Computed values

Q: What does RPA, on RPBE's structures give for Ti₄N₅ (001) (No. 87) (sites: 1)?
A: The adsorption energy ΔE_ads of H at the random-phase approximation (RPA) level is -0.47 eV.